compound & system & method & remark & QCC C_Q for In-115 [MHz] \\
\hline
amorphous InGaZnO$_{4}$ (a-InGaZnO$_{4}$) & In atom (bonded to 6 O; 3.59 Å from the defect) at an O vacancy (charge 0; the missing O was bonded to 2 Ga and 1 Zn; nearest metals Ga at 1.4 Å, Ga at 1.5 Å, Zn at 2.8 Å, In at 2.9 Å and In at 3.4 Å) & LAK on r2SCAN geometries & such values missed their lab check, which had only other elements; a learned potential made the glass; includes a lasting rearrangement of the glass; the sign means little, as η is near 1 & 171 \\